Relaxed structures from a DFT study of N on O's site near the interface of amorphous Al2O3 on amorphous In3GaZn2O8

They can include metastable forms and reference structures, such as a clean host or a free molecule. Learned potentials proposed many of the starting structures, and made any amorphous part.

A periodic cell (Al104Ga20In60NO315Zn40, charge +1), relaxed in HSE06:
540
Lattice="11 11 0 -11 11 0 0 0 26.1985" pbc="T T T"
O -3.458 9.484 0.243
O 7.537 9.458 0.239
O 0.322 10.059 0.205
O 0.311 21.072 0.207
In -2.793 3.515 0.42
In -2.739 14.527 0.396
O -5.493 7.208 0.585
O 5.537 7.174 0.623
In 2.588 3.756 0.679
In 2.581 14.744 0.658
Zn -4.067 11.246 0.797
Zn 6.918 11.211 0.802
Zn 3.581 11.328 0.767
Zn -7.409 11.352 0.767
O -1.74 5.144 1.006
Ga -5.265 5.334 1.028
O -1.764 16.18 1.025
In 3.466 7.46 1.098
O 1.314 7.712 1.132
In -1.612 9.095 1.068
O 5.997 14.166 1.118
Ga -5.256 16.292 1.065
In 3.443 18.474 1.087
O 1.295 18.72 1.125
In -1.621 20.09 1.087
O -5.003 14.204 1.158
O 3.873 5.222 1.437
In 0.106 6.009 1.406
O 3.872 16.22 1.404
In 0.101 17.004 1.412
Zn 0.049 2.407 1.614
Zn 0.068 13.39 1.617
O -1.823 2.249 1.716
O -7.737 9.679 1.735
O 3.272 9.664 1.747
O -1.806 13.251 1.702
Zn -9.673 9.728 1.948
O -7.704 13.033 1.928
O 3.305 13.018 1.918
Zn 1.334 9.703 1.955
O 1.059 3.956 2.275
O 1.058 14.955 2.264
O -1.509 7.478 2.376
O -5.134 11.131 2.423
O 5.866 11.106 2.438
O -1.537 18.487 2.399
O -2.125 10.49 2.581
O 8.864 10.491 2.601
O -10.135 11.8 2.595
O 0.877 11.776 2.581
O -4.448 5.677 2.718
Zn -2.506 5.712 2.706
Zn -2.533 16.726 2.734
In -5.643 13.125 2.783
In 5.368 13.11 2.766
O -4.474 16.668 2.774
O -7.077 7.26 3.129
O 3.919 7.267 3.154
Zn 4.154 5.175 3.446
Zn 4.127 16.159 3.409
Ga -0.664 11.072 3.521
Ga 10.334 11.082 3.526
Ga -8.649 12.541 3.499
Ga 2.365 12.513 3.484
Zn -2.12 13.702 3.533
Zn -2.109 2.686 3.558
O 0.594 6.486 3.599
In -6.729 9.441 3.559
O 0.267 9.428 3.646
In 4.276 9.431 3.578
O 0.578 17.481 3.584
O 0.254 20.432 3.625
O 7.169 12.938 3.946
O -1.537 4.479 4.006
O -3.833 12.96 3.952
O -1.555 15.484 4.018
Ga -0.768 7.723 4.087
In -3.735 10.709 4.143
Ga -0.787 18.716 4.106
O -4.854 8.939 4.185
O 6.141 8.928 4.234
In 7.277 10.685 4.179
O -6.263 14.494 4.199
O 4.75 14.497 4.17
In 0.671 4.425 4.311
Zn 2.331 7.092 4.304
O -7.457 11.345 4.281
O 3.551 11.33 4.298
In 0.655 15.415 4.299
Zn 2.323 18.082 4.274
In -4.552 6.904 4.539
In 6.449 6.899 4.615
O -0.949 12.481 4.613
O -0.96 1.461 4.657
O 2.672 16.245 4.816
O 1.779 2.57 4.926
O 2.681 5.259 4.857
O 1.782 13.552 4.892
O -2.442 7.134 4.957
O -2.443 18.125 5.001
O -8.054 8.689 5.193
O 2.949 8.687 5.245
Zn 1.195 9.478 5.412
Zn 1.193 20.484 5.364
O -4.114 4.973 5.648
O -2.159 10.188 5.571
O 8.838 10.155 5.633
In -4.696 13.87 5.63
In 6.328 13.864 5.608
O -4.136 15.981 5.697
O -0.149 8.081 5.878
O -0.133 19.073 5.869
In -2.024 4.984 6.027
Zn -6.67 11.498 6.041
O -4.639 11.517 5.993
O 6.398 11.497 6.031
Zn 4.369 11.476 6.053
In -2.029 15.954 6.058
O -5.831 6.904 6.196
In 3.119 14.848 6.196
In 3.114 3.893 6.266
O 0.113 4.847 6.284
O 5.157 6.898 6.277
O 0.125 15.831 6.271
In 9.172 12.011 6.537
In -1.839 12.057 6.482
Zn 1.163 12.575 6.542
Zn 1.17 1.604 6.58
O -6.508 13.378 6.635
O 4.53 13.368 6.6
O -2.853 2.929 6.743
In -2.099 8.412 6.779
O -2.89 13.939 6.765
O 1.166 10.641 6.905
O -9.801 10.654 6.851
In -2.078 19.378 6.861
Zn 0.384 17.547 7.048
Zn 0.384 6.568 7.063
In -7.103 8.22 7.059
In 3.899 8.232 7.125
Zn -5.145 5.449 7.252
Zn -5.125 16.449 7.335
O -0.404 13.053 7.494
O -0.39 1.956 7.609
O -1.653 6.433 7.601
O -6.64 10.245 7.561
O 4.357 10.253 7.603
O -1.648 17.367 7.637
O 2.101 2.879 7.829
O 2.132 13.808 7.767
O 1.812 18.722 7.821
O 1.78 7.742 7.891
O -3.812 8.739 7.876
O 7.184 8.711 7.956
In 6.477 10.728 8.031
In -4.529 10.763 7.984
O 4.17 15.686 8.017
O 4.188 4.684 8.123
Ga 0.938 20.427 8.168
Ga 0.95 9.46 8.27
O -2.615 11.555 8.407
O 8.377 11.575 8.494
In -6.992 13.503 8.729
In 4.001 13.487 8.687
O -0.79 20.034 8.685
O -0.799 9.139 8.833
In 7.74 13.793 8.805
O -4.175 4.813 8.869
O -5.021 12.722 8.949
O 5.95 12.695 8.941
In -3.182 13.776 8.867
O -4.162 15.806 8.951
O -6.591 7.949 9.12
In 0.374 14.003 9.118
In 0.379 2.974 9.188
Zn -2.419 5.677 9.188
O 4.377 7.98 9.219
Zn -2.339 16.593 9.282
O -1.57 3.939 9.709
In -4.46 8.099 9.732
Zn 2.273 7.478 9.837
In 6.578 8.096 9.846
O -9.162 9.58 9.785
In -7.007 10.033 9.776
O -1.54 14.843 9.757
Zn 2.204 18.5 9.784
O 1.855 9.61 9.88
In 3.999 10.035 9.86
O -7.729 11.969 9.89
O 3.356 11.989 9.965
In 4.707 16.246 9.956
In 4.843 5.18 10.078
O -4.884 10.118 10.139
O 6.11 10.118 10.199
In -1.682 11.098 10.189
In 9.235 11.255 10.344
O -0.044 12.278 10.316
Ga -0.879 19.121 10.336
O -2.525 7.227 10.41
Ga -0.856 8.061 10.383
O 1.756 14.837 10.413
O -2.497 18.204 10.42
O -0.053 1.345 10.522
O 1.647 3.723 10.636
O 0.501 6.883 10.688
Zn -9.414 11.309 10.698
Zn 1.618 11.456 10.685
O 4.55 14.298 10.692
O 0.475 17.953 10.653
O -6.473 14.236 10.769
Zn -5.017 12.629 10.911
O -2.983 12.706 10.899
Zn 5.867 12.674 10.928
O 7.915 12.872 10.91
O -5.049 6.5 11.023
O 3.142 17.325 11.006
O 3.204 6.286 11.082
O 6.012 6.505 11.146
O -1.17 20.598 11.447
O -1.159 9.534 11.546
Ga 2.934 13.949 11.606
In -2.088 3.455 11.718
Ga -8.047 13.77 11.708
In 1.441 5.377 11.941
O -7.145 9.431 11.876
In -1.784 14.008 11.94
In 1.328 16.397 11.866
O 3.768 9.504 12.035
Zn -3.316 6.703 12.218
In -6.532 7.41 12.245
In 4.523 7.454 12.315
O 2.136 12.444 12.31
Zn -3.004 17.578 12.265
N -8.934 12.179 12.416
O -0.142 14.982 12.531
Zn -5.4 10.232 12.698
O -5.522 12.137 12.658
O 5.432 12.179 12.711
O -2.942 15.681 12.73
O -0.405 3.436 12.796
O -3.113 4.835 12.788
O -4.727 8.375 12.77
O 6.249 8.489 12.835
Zn 5.563 10.286 12.802
O 2.907 15.268 12.88
O 2.801 4.112 12.979
Ga 0.403 1.739 13.066
Ga -1.064 9.041 13.335
O -0.936 12.407 13.328
O 10.111 11.486 13.415
Ga -1.007 20.47 13.377
O -2.154 18.88 13.482
O -2.266 7.66 13.583
In 2.467 9.406 13.646
In -8.386 9.524 13.592
O -8.389 11.571 13.608
Ga 0.883 12.51 13.621
O 0.619 8.364 13.729
O 0.57 5.601 13.882
O 0.744 16.846 13.94
O 0.672 19.741 13.925
O 3.373 7.453 13.977
O -7.557 7.589 13.983
Ga 6.029 12.94 14.245
Ga -5.052 12.977 14.188
O -5.308 14.831 14.196
O 5.742 14.787 14.339
Al -3.515 15.221 14.323
Al -0.027 15.304 14.251
Al -3.464 4.217 14.42
Zn 3.898 4.433 14.412
O 7.855 13.382 14.399
Zn 3.905 15.388 14.426
Al -0.072 4.087 14.518
O 1.392 10.969 14.525
O -3.25 13.431 14.451
O 0.738 2.523 14.737
In -3.865 8.502 14.658
In 7.251 8.577 14.659
O -4.648 10.423 14.671
O 6.399 10.501 14.727
O 0.979 13.947 14.777
Al 0.667 7.022 14.881
O -1.551 9.966 14.879
Al 0.729 18.244 14.931
O 9.323 9.881 15.141
In -1.804 12.106 15.237
O -1.667 4.404 15.307
In 9.196 11.999 15.319
O -1.464 15.48 15.309
O -3.703 16.658 15.424
O -3.744 5.719 15.463
O 3.059 9.341 15.703
O -7.926 9.419 15.684
Al -7.352 7.634 15.822
Al 3.614 7.583 15.82
O 4.044 5.724 15.92
O -0.795 7.238 15.898
O 5.624 7.651 15.949
O -5.712 12.556 15.919
O 4.059 16.788 15.898
O -0.744 18.243 15.945
O -5.384 7.701 15.997
O 5.301 12.573 15.974
Al -2.089 6.037 16.101
O 1.895 6.795 16.082
Al -2.053 17.042 16.104
O 3 3.45 16.25
Al 1.845 10.527 16.236
O 1.94 17.913 16.156
Al -1.208 8.961 16.327
Al -4.832 11.049 16.288
O 3.05 14.552 16.295
Al 5.752 5.839 16.423
Al 6.145 11.053 16.362
Al 1.218 2.533 16.458
O 0.602 4.307 16.52
Al -5.261 5.88 16.467
Al 1.258 13.663 16.549
Al -1.216 19.877 16.495
Al 2.323 5.125 16.62
Al -9.023 10.357 16.59
O 8.107 8.236 16.734
O -2.889 8.412 16.666
O -0.576 13.078 16.709
Al 2.388 16.231 16.696
O -0.636 2.012 16.834
O -3.158 11.402 16.787
O 0.311 9.729 16.92
O 7.81 11.402 16.868
O -8.955 12.042 16.856
O 2.093 12.143 16.852
Al -6.457 13.832 16.94
Al 4.56 13.871 16.976
O 0.692 15.365 17.034
O 0.371 20.664 17.016
O -5.282 15.151 17.226
Al -1.293 3.616 17.293
Al -1.222 14.656 17.277
O 5.709 15.212 17.287
O 5.486 9.802 17.411
O -5.484 9.854 17.415
Al 6.498 8.214 17.514
Al -4.446 8.284 17.528
O -2.115 5.227 17.682
O -2.126 16.222 17.674
O 3.781 7.716 17.83
O -2.955 13.916 17.776
O 8.012 13.932 17.831
O -7.174 7.773 17.88
O -4.406 6.435 18.026
O -4.46 17.37 18.013
Al -3.763 15.453 18.14
Al -3.77 4.492 18.175
O 2.588 10.263 18.197
Al 4.05 9.365 18.325
O -8.353 10.229 18.292
Al -3.086 12.267 18.326
O 2.393 5.28 18.375
Al -6.841 9.383 18.418
Al 7.883 12.277 18.379
O -6.811 13.014 18.445
O 4.199 13.04 18.465
O 2.542 16.347 18.452
O 1.426 2.636 18.666
Al 0.83 9.647 18.654
Al 2.54 12.138 18.694
Al -8.463 12.167 18.738
O 1.438 13.6 18.742
Al 0.821 20.623 18.791
Al 2.633 6.933 18.913
Al 2.7 17.986 18.99
O -0.749 3.563 19.099
O 1.295 8.021 19.143
O -0.783 14.532 19.121
Al 1.083 15.405 19.05
Al 1.093 4.373 19.243
O 6.438 11.635 19.174
O -4.529 11.654 19.171
O 1.314 19.017 19.239
O 6.771 8.532 19.262
O -4.21 8.581 19.28
O -0.865 9.138 19.254
O -1.679 11.924 19.346
O -0.879 20.131 19.285
Al -0.136 1.883 19.424
O 9.303 11.93 19.386
O 0.048 5.793 19.488
O 0.786 11.241 19.518
O -10.192 11.272 19.508
Al -0.12 12.891 19.476
O 0.032 16.796 19.456
Al -3.816 6.852 19.746
Al -3.825 17.807 19.718
O -3.534 4.774 19.917
Al -1.593 5.092 19.895
Al -0.362 7.49 19.913
O -3.542 15.756 19.894
Al -1.587 16.059 19.89
Al -0.382 18.453 19.944
O -2.096 6.858 20.023
Al -5.932 12.578 19.976
Al 5.044 12.576 19.986
O -2.11 17.834 20.036
O 4.477 9.372 20.119
O -6.478 9.4 20.184
Al -1.538 10.402 20.248
Al -4.635 10.047 20.325
Al 6.323 10.007 20.278
Al 9.421 10.399 20.272
O -7.673 11.933 20.416
O 3.307 11.914 20.4
O 3.389 6.76 20.497
O 3.437 17.813 20.577
O 1.851 4.304 20.922
O -5.082 6.432 20.926
O 5.889 6.415 20.892
O 1.826 15.341 20.886
O -5.125 13.873 20.977
O 5.883 13.857 20.991
O 7.918 10.228 21.058
O -3.038 10.263 21.075
O 0.442 1.972 21.181
O 0.436 12.936 21.225
Al 4.771 7.788 21.261
Al -4.891 15.667 21.337
Al -6.185 7.803 21.356
Al 0.946 11.224 21.42
O -5.453 11.413 21.388
O 5.517 11.388 21.374
Al 6.107 15.662 21.355
O 2.055 9.843 21.537
O -8.975 9.872 21.514
Al -7.246 10.521 21.497
Al 3.762 10.516 21.462
Al -10.076 11.266 21.471
O -1.2 4.667 21.588
O 0.104 7.483 21.626
O -1.189 15.666 21.594
Al 2.924 5.53 21.661
O -0.595 10.44 21.71
O 10.38 10.47 21.721
Al 2.917 16.522 21.651
O 0.085 18.487 21.652
O 6.096 8.822 21.943
O -4.844 8.843 21.987
Al 1.329 3.11 22.119
Al 1.344 14.125 22.067
O 4.337 4.615 22.227
O 4.326 15.594 22.233
Al -4.514 12.727 22.313
Al 6.484 12.683 22.32
Al 1.655 8.18 22.388
Al 1.654 19.203 22.387
Al 0.043 5.793 22.497
Al 0.066 16.781 22.499
O 3.57 8.224 22.568
O -7.424 8.352 22.589
Al 7.48 9.592 22.643
Al -3.458 9.63 22.667
O -2.856 13.331 22.69
O 8.141 13.315 22.692
O 1.816 6.309 22.78
O -3.849 15.877 22.84
O 1.84 17.349 22.778
O -3.854 4.872 22.856
Al -2.2 4.15 22.972
O 2.721 13.425 23.005
O -8.265 13.482 23.035
Al -2.193 15.145 22.967
O 0.553 4.061 23.328
O 3.932 10.909 23.279
O -7.052 10.972 23.288
O 0.608 15.074 23.315
O 8.912 8.91 23.438
Al -0.56 10.041 23.409
O 0.976 11.435 23.411
O -9.999 11.521 23.381
Al -0.633 21.003 23.404
O -2.038 8.944 23.461
O 6.955 11.087 23.533
Al -6.875 14.447 23.54
Al 4.108 14.395 23.518
O -4.002 11.127 23.563
O -1.268 5.914 23.722
O -5.442 13.418 23.697
O 5.546 13.38 23.694
O -1.244 16.9 23.733
O 0.717 8.832 23.856
Al -8.375 11.917 23.882
Al 2.606 11.86 23.863
O 0.704 19.88 23.852
O -6.026 6.508 24.03
O 4.948 6.416 24.124
Al -4.494 5.806 24.239
Al 4.093 7.89 24.205
Al -6.908 7.959 24.216
Al -4.496 16.762 24.247
Al 5.361 10.791 24.329
Al -5.62 10.851 24.339
Al -2.468 12.548 24.256
Al 8.562 12.582 24.266
Al -1.801 7.416 24.397
Al -1.815 18.391 24.395
O 9.807 11.335 24.531
O -1.692 3.377 24.603
O -1.194 11.345 24.555
O -1.668 14.376 24.593
O -3.497 7.17 24.823
O 5.338 9.087 24.794
O -5.672 9.151 24.818
O -3.501 18.123 24.83
Al 0.046 3.826 24.979
Al 0.069 14.826 24.955
Al 0.499 0.592 25.34
O 2.775 8.041 25.343
O -7.01 14.401 25.32
O 3.982 14.373 25.302
O 2.757 19.062 25.336
Al 0.501 11.594 25.356
O -8.689 11.599 25.541
O 2.318 11.591 25.537
O -4.43 4.686 25.606
Al 0.978 8.411 25.616
O -3.556 12.809 25.647
O 7.437 12.786 25.632
Al 5.647 13.54 25.589
Al -5.325 13.609 25.604
O -4.426 15.618 25.594
Al 0.96 19.429 25.614
O 0.404 2.3 25.85
O -0.776 7.774 25.774
Al 6.497 8.212 25.818
Al -4.506 8.253 25.809
O 5.16 11.733 25.824
O -5.837 11.791 25.831
O 0.439 13.311 25.849
O -0.793 18.797 25.76
O 1.013 4.912 25.975
O 1.008 15.921 25.971
